clean Ir(111), intact adsorbed SiMe2Cl2, coverage = 0.98/nm2 | r²SCAN on r²SCAN+rVV10 geometries (remark: at best metastable, as a reacted form is lower) | work function with the adsorbate: 4.99 eV
uncovered, distorted (100) face of TaN in its cubic phase, intact adsorbed RuO4, coverage = 0.65/nm2 | r²SCAN on r²SCAN+rVV10 geometries (remark: the thin slab distorts; the surface is metastable, as it has a lower form; partly dissociated, with a bond stretched by over 18%; may be in another magnetic state; a bond of the surface opens) | work function with the adsorbate: 4.34 eV
bare Al(111), intact adsorbed NO, coverage 0.91 per nm² | r²SCAN on r²SCAN+rVV10 geometries (remark: at best metastable, as a reacted form is lower) | work function with the adsorbate: 4.45 eV
clean Mo(110), intact adsorbed Hf(NEtMe)4, coverage = 0.65/nm2 | r²SCAN on r²SCAN+rVV10 geometries | work function with the adsorbate: 3.15 eV
clean Cu(111), adsorbed product of the step SiH2* → SiH* + H* (earlier: SiH4 dissociates at its bond to H, then the fragment gives H to the face), coverage = 1.14/nm2 | r²SCAN on r²SCAN+rVV10 geometries (remark: the product may have lower forms) | work function with the adsorbate: 4.79 eV
bare Co(0001), adsorbed product of the step TaCl5 → TaCl4* + Cl*, coverage 1.19 per nm² | r²SCAN on r²SCAN+rVV10 geometries (remark: the product may have lower forms) | work function with the adsorbate: 4.76 eV
clean NiSi(010) surface (indexed in Pnma with b as the shortest axis), intact adsorbed SiCl2, coverage = 0.89/nm2 | r²SCAN on r²SCAN+rVV10 geometries (remark: the thin slab distorts; the surface is metastable, as it has a lower form; at best metastable, as a reacted form is lower) | work function with the adsorbate: 4.94 eV